First-principles data

orthorhombic YPdGe [Pnma, orthorhombic] by r2SCAN => −ΔE_rxn for N2 uptake 3.60 eV per molecule, relative mass taken up as N2 in the first step 1.3 %
orthorhombic SrPb [Cmcm, orthorhombic] by r2SCAN => −ΔE_rxn for N2 uptake 0.58 eV per molecule, relative mass taken up as N2 in the first step 6.3 %
NbNiGe [Pnma] by r2SCAN => −ΔE_rxn for N2 uptake 3.24 eV per molecule, relative mass taken up as N2 in the first step 6.2 %
Li2Pt5Al [Pbam] by r2SCAN => −ΔE_rxn for N2 uptake 1.68 eV per molecule, relative mass taken up as N2 in the first step 1.4 %
half-Heusler copper manganese antimonide by r2SCAN => −ΔE_rxn for N2 uptake 1.52 eV per molecule, relative mass taken up as N2 in the first step 3.9 %
tetragonal NbGeAs [P4/nmm, tetragonal] by r2SCAN => −ΔE_rxn for N2 uptake 2.66 eV per molecule, relative mass taken up as N2 in the first step 2.9 %